Compound  Space group  Case  Functional  Remark  Result
Mg2LaNi(001) surface  Cmcm, No. 63  12.4 Å film  DFT-LDA  -  mean density of states in a window of roughly ±0.2 eV centred on E_F 0.555 states/eV per atom
Fe2CoCu  Pmmm, No. 47  -  DFT (PBE)  -  mean density of states in a window of roughly ±0.2 eV centred on E_F 0.889 states/eV per atom; average v_F 2.962 10⁵ m/s; spin polarisation of the electronic states near the Fermi level -58.25 %; maximum local spin moment 2.588 μ_B
HfTiSi2(010) surface  Pmc21, No. 26  10.3 Å film  DFT-LDA  -  mean density of states in a window of roughly ±0.2 eV centred on E_F 0.713 states/eV per atom
HfZr2N3  P-3m1, No. 164  -  DFT (PBEsol)  -  mean density of states in a window of roughly ±0.2 eV centred on E_F 0.313 states/eV per atom; polycrystalline shear modulus in the Voigt-Reuss-Hill approximation 165.2 GPa; Young's modulus E in the Hill approximation 413.0 GPa; stiffness matrix element C11 484.0 GPa; stiffness matrix element C12 151.5 GPa; stiffness matrix element C13 190.8 GPa
TaWN2  Cm, No. 8  -  DFT (PBEsol)  -  mean density of states in a window of roughly ±0.2 eV centred on E_F 0.535 states/eV per atom
NiCu4  C2/m  (100) surface, 3.6 Å film  DFT-LDA  doubtful  mean density of states in a window of roughly ±0.2 eV centred on E_F 0.642 states/eV per atom
Si-II(001) surface  -  6.6 Å film  DFT (PBEsol)  doubtful  mean density of states in a window of roughly ±0.2 eV centred on E_F 0.404 states/eV per atom
NbSnS2Se2  Cm, No. 8  ultrathin sheet, 1 layer  r2SCAN+rVV10  -  mean density of states in a window of roughly ±0.2 eV centred on E_F 0.420 states/eV per atom
Au2AgPd  P-6m2  (11-20) surface, 7.2 Å film  DFT (PBE)  -  mean density of states in a window of roughly ±0.2 eV centred on E_F 0.517 states/eV per atom
Ti2SiGe  C2/m, No. 12  -  PW91  -  mean density of states in a window of roughly ±0.2 eV centred on E_F 0.560 states/eV per atom; average v_F 3.216 10⁵ m/s
NbMoSe4  Pmma  sheet, 4 layers  r2SCAN+D3(BJ)-ATM  -  mean density of states in a window of roughly ±0.2 eV centred on E_F 0.544 states/eV per atom
LaAu2(10-11) surface  P6/mmm, No. 191  13.5 Å film  DFT (PBEsol)  -  mean density of states in a window of roughly ±0.2 eV centred on E_F 0.820 states/eV per atom